Computed values

Cu4KP3 (R-3m) / DFT-PBEsol / E_form -0.14 eV/atom
cadmium selenide (R3m) / DFT-r2SCAN / a 4.339 Å / unit-cell edge length c 63.72 Å / density ρ 5.507 g/cm³ / mean nearest-neighbour distance 2.656 Å [measured: CdSe (P63mc): density 5.653 g/cm³]